Computed values

Co5B2P (space group I4/mcm, no. 140) by r²SCAN → cobalt 3d density of states at the Fermi energy per eV per cobalt atom 0.62, boron 2p density of states at the Fermi energy per eV per boron atom 0.14, phosphorus 3p density of states at the Fermi energy per eV per phosphorus atom 0.17
NaAcSe2 (space group R-3m) by HSE06 → computed band-gap energy 3.06 eV
La3InGa2 (space group P4/mmm, no. 123) by r²SCAN → second-order elastic constant C11 73.6 GPa, second-order elastic constant C12 44.6 GPa, second-order elastic constant C13 45.3 GPa, second-order elastic constant C33 72.4 GPa, second-order elastic constant C44 41.9 GPa, second-order elastic constant C66 41.3 GPa
Ba2MnS3F2 (space group Pnma, no. 62) by r2SCAN shifted to the HSE06 gap → computed optical absorption onset relative to Eg 0.61 eV, optical absorption edge at 10 μm⁻¹ (direct transitions only) 1.55 eV, limiting efficiency of a 0.5-micrometre-thick solar cell based on the direct absorption spectrum 17.9 %
LaCoZn2 (space group Cmcm, no. 63) by r²SCAN → second-order elastic constant C11 113 GPa, second-order elastic constant C12 44.1 GPa, second-order elastic constant C13 83.8 GPa, second-order elastic constant C22 103 GPa, second-order elastic constant C23 48.6 GPa, second-order elastic constant C33 105 GPa
ordered CaSe0.25S0.75 (space group P2/c, no. 13) by r²SCAN → conduction-band effective mass 0.42 m_0
Pr(SO4)Cl (space group P2_1/c, no. 14) by r²SCAN → electron effective mass along [010] 1.4 m_0, electron effective mass me* at 16° to [101] 1.4 m_0, electron effective mass along [10−1] 1.8 m_0
Y2TiIr4Ge3 (space group P-4m2) by r²SCAN → resistivity × MFP, worst axis 46.5 ×10⁻¹⁶ Ω m²
titanium diantimonide (space group C2/m, no. 12) by r²SCAN → interband contribution to ε2 at 0.5 eV 49, interband contribution to ε2 at 0.75 eV 31, interband contribution to ε2 at 1 eV 25, interband contribution to ε2 at 1.25 eV 18, interband contribution to ε2 at 1.5 eV 19, interband contribution to ε2 at 2 eV 21
SrPdF4 (space group Fddd) by r²SCAN → average Bader volume per Sr atom 16.5 Å3, average Bader volume per Pd atom 16.4 Å3, average Bader volume per F atom 14.4 Å3
Sr5O(AsO4)3 (space group P63/m) by HSE06 → computed band-gap energy 3.57 eV
Sr4GaSb4 (space group P42/nmc) by HSE06 → computed band-gap energy 0.00 eV